Q: What does PBEsol on HSE06 geometries give for interstitial C (charge +1; spin moment 1 μB; 6.8 Å into the 4H-SiC from the interface at the Si face (0001) of 4H-SiC; nearest its centre are C at 0.0 Å, C at 1.3 Å and Si at 1.8 Å) in a stack of SiO2 on the basal planes of 4H-SiC (remark: atoms' shifts narrowly missed their lab check; one small model of the interface)?
A: The initial-state C 1s binding-energy shift caused by the defect (one atom 1.3 Å from the defect's centre) is 1.10 eV, the initial-state Si 2p binding-energy shift caused by the defect (one atom 1.8 Å from the defect's centre, the lower in value of 2 sorts there) is 0.37 eV, the initial-state Si 2p binding-energy shift caused by the defect (one atom 1.8 Å from the defect's centre, the higher in value of 2 sorts there) is 0.53 eV, the initial-state Si 2p binding-energy shift caused by the defect (mean over 2 atoms 2.6 Å from the defect's centre) is 0.46 eV, the initial-state C 1s binding-energy shift caused by the defect (mean over 2 atoms 2.7 Å from the defect's centre) is 0.46 eV and the initial-state C 1s binding-energy shift caused by the defect (mean over 2 atoms 2.8 Å from the defect's centre) is 0.29 eV.